compound	space group	system	theory	remark	result
monoclinic hafnium dioxide	#14	Ti_{Hf}–Zr_{Hf}, charge -2, spin 1, about C1 symmetry, nucleus: O with 3 Hf at 2.10 to 2.19 Å and 1 Ti at 2.25 Å, 2.25 Å from the atom with the most spin	PBEsol on HSE06 geometries	-	a_iso(¹⁷O) 2.48 MHz; anisotropic ¹⁷O hyperfine coupling constant b (A∥ = a + 2b) -1.19 MHz; Voronoi spin population of the atom 0.042 electrons
θ-Al2O3	C2/m	N on O's site next to a vacancy of Al, charge 0, spin 1, on the Al site with 4 O at a mean 1.77 Å and the O site with 3 Al at a mean 1.83 Å, about Cs symmetry, nucleus: O with 3 Al at 1.76 to 1.89 Å, 2.35 Å from the atom with the most spin, mean of 2 alike	HSE06 hybrid DFT	-	a_iso(¹⁷O) -12.5 MHz; anisotropic ¹⁷O hyperfine coupling constant b (A∥ = a + 2b) -4.50 MHz; ¹⁷O quadrupole coupling constant 3.10 MHz; asymmetry parameter η 0.35; Voronoi spin population of the atom 0.053 electrons; s contribution to the site's PAW-sphere spin magnetisation 0.003 electrons
HfZrO4	Pc	Ta on Hf's site next to interstitial H, polar orthorhombic phase, Hf and Zr in alternate (001) planes, charge -1, spin 1/2, about C1 symmetry, nucleus: O with 1 Ta at 2.12 Å, 2 Zr at 2.19 to 2.23 Å and 1 Hf at 2.26 Å, 2.12 Å from the atom with the most spin	r²SCAN on HSE06 geometries	in a test radical the isotropic part was over 25% off the all-electron value	a_iso(¹⁷O) -3.18 MHz; anisotropic ¹⁷O hyperfine coupling constant b (A∥ = a + 2b) -4.18 MHz
C-type yttrium(III) oxide	-	point defect Cu_{Y}, charge +1, spin 1/2, on the Y site with 6 O at a mean 2.28 Å, about C1 symmetry, nucleus: O with 3 Y at 2.27 to 2.37 Å, with the most spin	HSE06 hybrid DFT	-	a_iso(¹⁷O) -43.8 MHz; anisotropic ¹⁷O hyperfine coupling constant b (A∥ = a + 2b) -124 MHz; ¹⁷O quadrupole coupling constant -14.8 MHz; asymmetry parameter η 0.04; Voronoi spin population of the atom 0.845 electrons; s contribution to the site's PAW-sphere spin magnetisation 0.012 electrons
monoclinic ZrO2	P21/c	C on O's site next to Mg on Zr's site, charge +1, spin 1/2, on the O site with 3 Zr at a mean 2.09 Å, about C1 symmetry, nucleus: O with 1 C at 1.40 Å and 2 Zr at 2.12 to 2.17 Å, 1.4 Å from the atom with the most spin	HSE06 hybrid DFT	this charge is never the stable one	a_iso(¹⁷O) -7.36 MHz; anisotropic ¹⁷O hyperfine coupling constant b (A∥ = a + 2b) -14.5 MHz; ¹⁷O quadrupole coupling constant -6.27 MHz; asymmetry parameter η 0.53; Voronoi spin population of the atom 0.089 electrons; s contribution to the site's PAW-sphere spin magnetisation 0.001 electrons
α-quartz silicon(IV) oxide	-	B_{Si}–Na_{i}, charge -1, spin 1/2, about C1 symmetry, nucleus: O with 2 Si at 1.61 to 1.71 Å, 1.71 Å from the atom with the most spin	PBEsol on HSE06 geometries	this charge is never the stable one	a_iso(¹⁷O) -112 MHz; anisotropic ¹⁷O hyperfine coupling constant b (A∥ = a + 2b) -20.5 MHz; ¹⁷O quadrupole coupling constant -3.48 MHz; Voronoi spin population of the atom 0.140 electrons
monoclinic gallia	-	Al_{Ga}–Li_{Ga}, charge 0, spin 1, on the Ga site with 4 O at a mean 1.84 Å and the Ga site with 6 O at a mean 2.00 Å, about C1 symmetry, nucleus: O with 3 Ga at 1.85 to 2.00 Å, 2.49 Å from the atom with the most spin	HSE06 hybrid DFT	-	a_iso(¹⁷O) -16.5 MHz; anisotropic ¹⁷O hyperfine coupling constant b (A∥ = a + 2b) -11.3 MHz; ¹⁷O quadrupole coupling constant 3.54 MHz; asymmetry parameter η 0.09; Voronoi spin population of the atom 0.127 electrons; s contribution to the site's PAW-sphere spin magnetisation 0.005 electrons